{"compound": "rhombohedral Mg₂Cd₂S₃Te", "space_group": "R3m, No. 160", "method": "MACE-MPA-0 (machine-learned potential)", "elastic constant C44 [GPa]": 12.35, "ν_VRH": 0.352, "longitudinal wave velocity of the polycrystalline aggregate [km/s]": 4.187, "transverse sound velocity v_t of the polycrystalline aggregate [km/s]": 2.000, "Debye temperature (elastic) [K]": 221.8}
{"compound": "(010) monoclinic Ba₂CN₂Br₂ surface", "space_group": "C2/m, No. 12", "system": "thickness t = 9.2 Å", "method": "DFT-LDA", "computed minimum vertical band gap [eV]": 3.359}
{"compound": "(100) orthorhombic Al₅P₃Sb₂ surface", "space_group": "Imm2, No. 44", "system": "thickness t = 8.1 Å", "method": "HSE06 hybrid DFT", "surface formation energy [J/m2]": 0.7}
{"compound": "tetragonal CaYPt₂", "space_group": "P4/mmm, No. 123", "system": "neutral antisite Ca on the Y sublattice, calculated in a cell of 32 atoms", "method": "r2SCAN meta-GGA", "density of electronic states g(E) within roughly 0.4 eV on either side of the Fermi level [states/eV per atom]": 0.387}
{"compound": "YTaAl", "space_group": "P4/nmm", "system": "neutral Y vacancy, 24-atom cell, from the pure elements", "method": "GGA-PBEsol", "ΔE_f [eV]": 3.4}
{"compound": "monoclinic CdMg₂ZnS₄", "space_group": "C2, No. 5", "method": "GGA-PBEsol", "V/N [Å^3/atom]": 22}
{"compound": "NaTl2CrCl6", "space_group": "P-3m1", "system": "(11-20) surface, 6.9 Å film", "method": "MACE-MPA-0 (machine-learned potential)", "surface formation energy [J/m2]": 0.1}
{"compound": "tetragonal Ba₃Ti₂O₆", "space_group": "I4/mmm, No. 139", "method": "HSE06 hybrid DFT", "remark": "doubtful: it includes the strain energy of another functional's geometry", "heat of formation [eV/atom]": -2.9}
{"compound": "BaLaCuS2Se", "space_group": "Cmcm", "method": "r2SCAN meta-GGA", "computed largest gap near E_F [eV]": 1.550, "computed gap between the highest occupied and lowest unoccupied levels [eV]": 1.550}
{"compound": "monoclinic Mg₂Hg₂ZnCd₃S₈", "space_group": "Pm, No. 6", "method": "MACE-MPA-0 (machine-learned potential)", "transverse sound velocity v_t of the polycrystalline aggregate [km/s]": 1.870, "Debye temperature (elastic) [K]": 214.7}
{"compound": "rhombohedral Ti₃W₃Al₂", "space_group": "R32, No. 155", "system": "Cr dopant on a W site, 1/12 substitution", "method": "GGA-PBEsol", "density of electronic states g(E) within roughly 0.4 eV on either side of the Fermi level [states/eV per atom]": 1.070}
{"compound": "orthorhombic MgPb₂Sn₂Se₅", "space_group": "Imm2, No. 44", "method": "HSEsol", "computed minimum vertical band gap [eV]": 0.578, "hole effective mass (harmonic mean over directions) [mₑ]": 0.201}
{"compound": "Zr2Ni4ZnAl", "space_group": "P-3m1", "system": "(10-10) surface, 14.1 Å film", "method": "HSE06 hybrid DFT", "density of electronic states g(E) within roughly 0.2 eV on either side of the Fermi level [states/eV per atom]": 0.459}
{"compound": "(101) tetragonal Y₅Pd₄In surface", "space_group": "P4/mmm, No. 123", "system": "thickness t = 13.7 Å", "method": "rev-vdW-DF2", "computed E_g [eV]": 0.0}
{"compound": "(100) tetragonal LaAu₂GaSi surface", "space_group": "P4/nmm, No. 129", "system": "thickness t = 6.5 Å", "method": "BLYP", "WF [eV]": 3.3}
{"compound": "InBiS", "system": "Se dopant on a S site in a sheet, 1/12 substitution", "method": "r2SCAN meta-GGA", "length of lattice vector a [Å]": 4.086, "b-axis lattice constant [Å]": 7.971, "out-of-plane distance between the outermost atoms [Å]": 3.323, "doped-site bond distance d_avg, averaged over the 3 nearest neighbours [Å]": 2.689, "relative variation of the area per atom [%]": 0.275}